First-principles data

trigonal SiSn (space group P3m1); GFN1-xTB (tight binding); V/N 27 Å3/atom
AgInCuSn (space group Pm), at 6 GPa; PBEsol; V/N 18 Å3/atom
tetragonal FeCoPd (space group I4mm); WC; DOS near E$_F$ (about ±0.2 eV) 0.842 states/eV per atom; ⟨v$_F$⟩ 3.201 10⁵ m/s; spin polarization ratio near the Fermi energy -60.22 %; maximum local spin moment 2.752 μ_B
PbZnCdSn2S5 (space group I4mm); PBE; N(E$_F$) 0.021 states/eV per atom